Simulation summary

1. clean (001) surface of silicon with 2×1 periodicity, reaction SiHCl3(g) → SiHCl2* + Cl* (dissociative adsorption; the two halves go to the two atoms of one dimer) at whichever two nearby dimer atoms give the lowest path (bare Si and bare Si), 2.36 nm² slab cell: HSE06-D3(BJ)//r2SCAN+rVV10 (remark: r2SCAN+rVV10 missed its lab check on barriers; a barrierless path may exist) activation barrier (from the adsorbed state) 0.10 eV, transition-state energy (relative to the separated reactants) -0.44 eV, reverse barrier 2.21 eV, overall barrier (largest rise from any state to a later one) 0.10 eV
2. amorphous SiO2 with 1.4 × 10¹⁴ free OH groups/cm², etch step (*O)3SiF + H2O(g) → (*O)2SiF(OH) + *OH (H2O breaking the Si-O back bond), Si site, starting coordination 1 F (1.58 Å) + 3 O (1.62, 1.64, 1.66 Å), rupture of the 1.66 Å bond, lateral cell area 1.45 nm²: r2SCAN+rVV10 (remark: this method missed its lab check on barriers; a higher saddle may lie on the way; one patch of a glass that a learned potential made; one site of one small amorphous model; the surface is metastable, as it has a lower form) activation barrier (from the adsorbed state) 0.69 eV, transition-state energy (relative to the separated reactants) -0.07 eV, reverse barrier 1.68 eV